With RPBE ΔSCF on r2SCAN+rVV10 geometries, we obtain for a C atom (bonded to 3 C; the higher in binding energy of 2 such) of gaseous 2,4-dimethyl-1,3-pentadiene (Hdmpd) (one molecule in free space) an EB(C 1s) (E_vac = 0, calibrated to one experimental line) of 290.36 eV and a C 1s BE shift from C with 4 bonded H neighbors in CH4 vapor of -0.48 eV.
With r2SCAN ΔSCF on r2SCAN+rVV10 geometries, we obtain for a C atom (bonded to H, C and N; one of 2 alike) of intact adsorbed 1,3-dimethylimidazol-2-ylidene on adsorbate-free Cu (111) facet (areal coverage of 1.14 per square nanometer) (remark: its lab check passed, but had no case like this; the hole is probably overscreened in this small cell; a charge-transfer final state, so the main line may lie higher) a C 1s core-electron binding energy (CEBE) from EF on a scale anchored to one measured line of 286.18 eV.
With RPBE ΔSCF on r2SCAN+rVV10 geometries, we obtain for a C atom (in C4F2; bonded to C, and to N and 2 Ta of the surface) of reacted hexafluorobutadiene (split into C4F2 (on N and Ta) and 4 × F (on Ta)) on bare cubic TaN(100), distorted (coverage 0.65 per nm²) (remark: its lab check passed, but had no case like this; the thin slab distorts; the surface is metastable, as it has a lower form; the slab is probably too thin, so it may be 0.4 eV off; other products may be lower) a C 1s core-electron binding energy (CEBE) from EF on a scale anchored to one measured line of 284.28 eV.
Calculations on a C atom (in C2H5Al; bonded to 3 H and Al) of the adsorbed product of the step O-AlMe2* + H → O-AlMe(CH2)* + H2 (earlier: AlMe3 monomer binds at O-H and loses Me as CH4) on hydroxylated α-cristobalite SiO2(101) (single silanols, 4.9 OH/nm²) (areal coverage of 0.61 per square nanometer) with r2SCAN ΔSCF on r2SCAN+rVV10 geometries (remark: its lab check passed, but had no case like this; the product may have lower forms) yield a C 1s core-electron binding energy (CEBE) from the adsorbate-free substrate's vacuum level on a scale anchored to one measured line of 289.16 eV.
With r2SCAN ΔSCF on r2SCAN+rVV10 geometries, we obtain for a C atom (bonded to H and 2 C) of intact adsorbed RuCp2 on adsorbate-free W (110) facet (areal coverage of 0.88 per square nanometer) (remark: its lab check passed, but had no case like this; partly dissociated, with a bond stretched by over 18%) a C 1s core-electron binding energy (CEBE) from EF on a scale anchored to one measured line of 284.23 eV.
With r2SCAN ΔSCF on r2SCAN+rVV10 geometries, we obtain for a C atom (bonded to 3 H and N; one of 4 alike) of intact adsorbed SiMe2(NMe2)2 on surface-hydroxylated m-HfO2(-111) (2.3 OH_t and 2.3 OH_br per nm²) (areal coverage of 0.76 per square nanometer) (remark: its lab check passed, but had no case like this) a C 1s core-electron binding energy (CEBE) from the adsorbate-free substrate's vacuum level on a scale anchored to one measured line of 290.55 eV.
Calculations on a C atom (bonded to H, 2 C and Ru; C-C 1.42 to 1.43 Å, C-Ru 2.22 Å; one of 3 alike) of intact adsorbed Ru(EtCp)2 on clean RuAl(110) surface (areal coverage of 1.00 per square nanometer) with PBEsol ΔSCF on r2SCAN+rVV10 geometries (remark: its lab check passed, but had no case like this; partly dissociated, with a bond stretched by over 18%; at best metastable, as a reacted form is lower; a charge-transfer final state, so the main line may lie higher) yield a C 1s core-electron binding energy (CEBE) from EF on a scale anchored to one measured line of 284.93 eV.
Calculations on a C atom (bonded to 3 H and C; one of 2 alike) of gaseous 1-isopropylcyclopentadiene (iPrCpH) (one molecule in free space) with r2SCAN ΔSCF on r2SCAN+rVV10 geometries yield an EB(C 1s) (E_vac = 0, calibrated to one experimental line) of 290.34 eV, a C 1s BE shift from C with 4 bonded H neighbors in CH4 vapor of -0.50 eV, an initial-state contribution to the carbon 1s chemical shift from carbon with 4 bonded hydrogen neighbours in CH4 vapour of 0.21 eV and a screening contribution to the C 1s binding energy shift with respect to C bound to 4 H atoms in gaseous CH4 of -0.71 eV.
With PBEsol ΔSCF on r2SCAN+rVV10 geometries, we obtain for a C atom (bonded to 3 H and N; one of 8 alike) of intact adsorbed Ti(NMe2)4 on bare Ru(0001) (coverage 0.99 per nm²) (remark: its lab check passed, but had no case like this) a C 1s core-electron binding energy (CEBE) from EF on a scale anchored to one measured line of 285.31 eV.
Calculations on a C atom (bonded to H, 2 C and Hf; one of 10 alike) of gaseous bis(cyclopentadienyl)dimethylhafnium (HfCp2Me2) (isolated molecule) with r2SCAN ΔSCF on r2SCAN+rVV10 geometries (remark: its lab check passed, but lacked some of these elements) yield an EB(C 1s) (E_vac = 0, calibrated to one experimental line) of 290.16 eV, a C 1s BE shift from C with 4 bonded H neighbors in CH4 vapor of -0.68 eV, an initial-state contribution to the carbon 1s chemical shift from carbon with 4 bonded hydrogen neighbours in CH4 vapour of 0.92 eV and a screening contribution to the C 1s binding energy shift with respect to C bound to 4 H atoms in gaseous CH4 of -1.60 eV.
Calculations on a C atom (bonded to O and Co, and to O of the surface) of intact adsorbed CoCp(CO)2 on bare a-InGaZnO4 surface (areal coverage of 0.86 per square nanometer) with HSE06 ΔSCF on r2SCAN+rVV10 geometries (remark: its lab check passed, but had no case like this; one small patch, and a learned potential made the glass; a bond of the surface opens; less sure, as electrons probably drifted into a level that the hole pulls down) yield a C 1s core-electron binding energy (CEBE) from the adsorbate-free substrate's vacuum level on a scale anchored to one measured line of 293.61 eV.
Calculations on a C atom (in C3H9Si; bonded to 3 H and Si; one of 3 alike) of the adsorbed product of the step N-H* + SiMe3(NMe2) → N-SiMe3* + HNMe2 on Si(100)-(2×1), with one NH2 and one H on each dimer, and every NH2 on the same side of the row (coverage 0.85 per nm²) with HSE06 ΔSCF on r2SCAN+rVV10 geometries (remark: its lab check passed, but had no case like this; the product may have lower forms) yield a C 1s core-electron binding energy (CEBE) from the adsorbate-free substrate's vacuum level on a scale anchored to one measured line of 288.79 eV.
Calculations on a C atom (in C5O5W; bonded to O and W, and to 3 Mo of the surface; one of 3 alike) of the adsorbed product of the step W(CO)6 → W(CO)5* + CO* on adsorbate-free Mo (110) facet (areal coverage of 0.89 per square nanometer) with r2SCAN ΔSCF on r2SCAN+rVV10 geometries (remark: its lab check passed, but had no case like this; the product may have lower forms) yield a C 1s core-electron binding energy (CEBE) from EF on a scale anchored to one measured line of 284.57 eV.
Calculations on a C atom (in C4H12HfN2; bonded to 3 H and N; C-N 1.46 Å) of the adsorbed product of the step Hf(NMe2)3* → Hf(NMe2)2* + NMe2* (earlier: Hf(NMe2)4 dissociates at its bond to NMe2) on ZnO(10-10) (wurtzite, clean surface) (areal coverage of 0.75 per square nanometer) with HSE06 ΔSCF on r2SCAN+rVV10 geometries (remark: its lab check passed, but had no case like this; the product may have lower forms) yield a C 1s core-electron binding energy (CEBE) from the adsorbate-free substrate's vacuum level on a scale anchored to one measured line of 291.23 eV.
Calculations on a C atom (bonded to H, 2 C and Mn; C-C 1.41 to 1.43 Å, C-Mn 2.14 Å; one of 2 alike) of gaseous tricarbonyl(methylcyclopentadienyl)manganese (Mn(MeCp)(CO)3) (one molecule in free space) with r2SCAN ΔSCF on r2SCAN+rVV10 geometries (remark: its lab check passed, but lacked some of these elements) yield an EB(C 1s) (E_vac = 0, calibrated to one experimental line) of 290.98 eV, a C 1s BE shift from C with 4 bonded H neighbors in CH4 vapor of 0.13 eV, an initial-state contribution to the carbon 1s chemical shift from carbon with 4 bonded hydrogen neighbours in CH4 vapour of 1.76 eV and a screening contribution to the C 1s binding energy shift with respect to C bound to 4 H atoms in gaseous CH4 of -1.63 eV.
Calculations on a C atom (in C3H9Al, which has no bond to the surface; bonded to 3 H and Al; one of 3 alike) of the adsorbed product of the step O-SiMe3* + Al2Me6 → O-Al2Me5* + SiMe4 (earlier: SiMe3(NMe2) binds at O-H and loses NMe2 as HNMe2) on hydroxylated α-Al2O3(0001) (15.3 bridging OH/nm²) (areal coverage of 0.73 per square nanometer) with PBEsol ΔSCF on r2SCAN+rVV10 geometries (remark: its lab check passed, but had no case like this; the product may have lower forms) yield a C 1s core-electron binding energy (CEBE) from the adsorbate-free substrate's vacuum level on a scale anchored to one measured line of 287.63 eV.
With r2SCAN ΔSCF on r2SCAN+rVV10 geometries, we obtain for a C atom (in C7H9Ru; bonded to 3 H and C) of the adsorbed product of the step N-H* + Ru(EtCp)2 → N-Ru(EtCp)* + EtCpH on NH2- and NH-covered beta-phase Si3N4(0001) (6.0 and 6.0 per nm², respectively) (areal coverage of 0.67 per square nanometer) (remark: its lab check passed, but had no case like this; the product may have lower forms) a C 1s core-electron binding energy (CEBE) from the adsorbate-free substrate's vacuum level on a scale anchored to one measured line of 289.04 eV.
Calculations on a C atom (bonded to 3 H and C; one of 2 alike) of intact adsorbed 3-hexyne on clean TiN(100) surface (areal coverage of 0.86 per square nanometer) with r2SCAN ΔSCF on r2SCAN+rVV10 geometries (remark: its lab check passed, but had no case like this; a bond of the surface opens; the hole is probably overscreened in this small cell) yield a C 1s core-electron binding energy (CEBE) from EF on a scale anchored to one measured line of 285.75 eV.
With RPBE ΔSCF on r2SCAN+rVV10 geometries, we obtain for a C atom (bonded to O and 3 C) of gaseous tert-butanol (tBuOH) (one molecule in free space) an EB(C 1s) (E_vac = 0, calibrated to one experimental line) of 292.13 eV and a C 1s BE shift from C with 4 bonded H neighbors in CH4 vapor of 1.29 eV.
With PBEsol ΔSCF on r2SCAN+rVV10 geometries, we obtain for a C atom (bonded to H and 2 C, and to Al of the surface) of intact adsorbed MgCp2 on clean AlN(10-10) surface (areal coverage of 1.08 per square nanometer) (remark: its lab check passed, but had no case like this; partly dissociated, with a bond stretched by over 18%) a C 1s core-electron binding energy (CEBE) from the adsorbate-free substrate's vacuum level on a scale anchored to one measured line of 289.72 eV.
With PBEsol ΔSCF on r2SCAN+rVV10 geometries, we obtain for a C atom (bonded to 2 H, N and C; one of 8 alike) of gaseous tetrakis(diethylamido)zirconium (Zr(NEt2)4) (one molecule in free space) (remark: its lab check passed, but lacked some of these elements) an EB(C 1s) (E_vac = 0, calibrated to one experimental line) of 290.70 eV and a C 1s BE shift from C with 4 bonded H neighbors in CH4 vapor of -0.14 eV.
Calculations on a C atom (bonded to 3 H and C) of intact adsorbed EtSH on pristine C54 TiSi2(001) (areal coverage of 0.64 per square nanometer) with r2SCAN ΔSCF on r2SCAN+rVV10 geometries (remark: its lab check passed, but had no case like this; the thin slab distorts; the surface is metastable, as it has a lower form; the hole is probably overscreened in this small cell; a charge-transfer final state, so the main line may lie higher) yield a C 1s core-electron binding energy (CEBE) from EF on a scale anchored to one measured line of 286.33 eV.
With PBEsol ΔSCF on r2SCAN+rVV10 geometries, we obtain for a C atom (bonded to O and Ru; one of 2 alike) of gaseous dicarbonyl(cyclopentadienyl)(ethyl)ruthenium (RuCpEt(CO)2) (isolated molecule) (remark: its lab check passed, but lacked some of these elements) an EB(C 1s) (E_vac = 0, calibrated to one experimental line) of 292.67 eV and a C 1s BE shift from C with 4 bonded H neighbors in CH4 vapor of 1.83 eV.
With r2SCAN ΔSCF on r2SCAN+rVV10 geometries, we obtain for a C atom (bonded to 3 F and C; one of 2 alike) of intact adsorbed hexafluoroacetylacetone (enol) on clean NiAl(110) surface (areal coverage of 1.08 per square nanometer) (remark: its lab check passed, but had no case like this) a C 1s core-electron binding energy (CEBE) from EF on a scale anchored to one measured line of 291.58 eV.